Within r2SCAN+rVV10//rev-vdW-DF2, the reaction RuF* → Ru* + F* on Ru(0001) (remark: the same calculation in rev-vdW-DF2 missed its lab check) is found to have a reaction barrier measured from the adsorbed reactant of 1.07 eV.